## Si(100)-(2×1) surface with one OH and one H per dimer (all OH on one side of the dimer row) after substitution of F for OH at 3.4 sites/nm², recoil ejection of SiF from the surface, kick along the outward normal to the group SiF as a whole, which has 3 Si-Si bonds to the surface and whose Si lies 1.51 Å below the highest atom, 1.18 nm² cell at 0 K, one trajectory after a recoil of 8.666 eV
r²SCAN molecular dynamics results
net restoring force F acting on the recoiling SiF at 100.3 fs: 0.88 eV/Å
net restoring force F acting on the recoiling SiF at 125.8 fs: 0.50 eV/Å
net restoring force F acting on the recoiling SiF at 155.8 fs: 0.26 eV/Å